Simulation summary

Ca2CuF8 (2 0 -1) (space group C2/m, monoclinic), terminated by F over F and Ca
functional: DFT (r2SCAN)
remark: The electron affinity lies outside the usual range, so it may be wrong
filled surface states above valence top: 0.12 eV
tensile surface stress averaged over directions: 0.9 N/m

stannite-type silver zinc tin sulfide, antimony-for-tin substitution (SbSn), growth conditions giving the lowest defect formation energy
functional: r2SCAN with HSE06 band edges
formation energy with Fermi level in mid gap: 0.77 eV

Sc2S0.35Se2.65 (space group Fddd, orthorhombic), random solid solution
functional: DFT (r2SCAN)
mixing energy: 2.9 meV/atom
interaction parameter: 0.046 eV per shared site
density: 4.31 g/cm³
volume above Vegard's law: 0.0 %

Zr6CN3 (10-10) (space group R3, rhombohedral), terminated by Zr6CN3 over Zr6CN3
functional: DFT (r2SCAN)
work function: 3.28 eV